Computed values

Calculations on stannite Cu2ZnSiTe4 (#121) with r²SCAN yield a mean static permittivity of 12.7, a mean polar phonon of 26 meV and a mean phonon of 18 meV.